Calculated properties

CdHg₇Te₁₀Zn₂ (space group P1) by PBEsol -> average distance between Hg and its 4 nearest neighbours 2.816 angstrom
Hg₂S₃Te₆Zn₇ (space group Cm) by r²SCAN -> average distance between Hg and its 4 nearest neighbours 2.728 angstrom, average distance between Zn and its 4 nearest neighbours 2.563 angstrom
CdHg₂S₈Zn₅ (space group Pm) by LDA -> average distance between Hg and its 4 nearest neighbours 2.495 angstrom, average distance between Cd and its 4 nearest neighbours 2.475 angstrom
Cd₂Hg₂Mg₆S₈SeTe (space group Pm) by PBEsol -> average distance between Hg and its 4 nearest neighbours 2.597 angstrom, average distance between Mg and its 4 nearest neighbours 2.508 angstrom